| Crystal | Space group | Case | Theory | Remark | Result |
|---|---|---|---|---|---|
| cubic iron arsenide Fe3As | Pm-3n, no. 223 | - | PBEsol+SOC | - | total magnetic moment per atom 1.68 μB/atom |
| rhombohedral manganese oxide Mn2O3 | R-3, no. 148 | -3% biaxial strain in the (0001) plane | SevenNet-l3i5 (machine-learned potential) | doubtful | strain energy per atom 14.99 meV per atom; direction-averaged in-plane stress σ_ip (positive for tension) -8.150 GPa |
| tetragonal ScPt2Ga7 intermetallic | I4/mmm, no. 139 | -2.4% biaxial strain in the (110) plane | GGA-PBEsol | doubtful | strain energy per atom 9.096 meV per atom |
| orthorhombic indium gallium sulfide InGaS3 | Cmc2_1, no. 36 | -0.5% uniaxial strain along [001] | rev-vdW-DF2 | - | conduction-band effective mass 0.19 mₑ |